Simulation summary

Q: What does GGA-PBEsol give for α-PbO2-type TiO2 with 1 Ga for Ti and 1 Ta for Ti in 8 formula units (lowest arrangement found, stress-free) (remark: the same calculation in r2SCAN+rVV10 missed its lab check; these methods wrongly put other TiO2 phases below rutile; the α-PbO2-type cell's phonons weren't tested)?
A: The energy relative to the rutile phase is -27.1 meV per formula unit.

Q: What does HSE06 on r²SCAN+rVV10 geometries give for brookite TiO2 with 1 Al for Ti and 1 V for Ti in 8 formula units (most favorable arrangement found, no external stress) (remark: the same calculation in r2SCAN+rVV10 missed its lab check; these methods wrongly put other TiO2 phases below rutile; the brookite cell's phonons weren't tested)?
A: The energy relative to the rutile phase is -19.4 meV per formula unit.